First-principles data

Crystal; Space group; Theory; Energy above competing phases [meV/atom]
ordered Ba0.5Sr1.5SiO4; P-1, No. 2; r²SCAN; 7